DFT results

## rhombohedral Cs3Rb2AuBi2 (#166)
HISS results
calculated largest eigenvalue gap in the neighborhood of the Fermi level: 1.174 eV
calculated energy gap between occupied and unoccupied states: 1.174 eV

## tetragonal CaCuTeF (#129)
DFT-r2SCAN results
average volume per atom: 18.9 Å^3/atom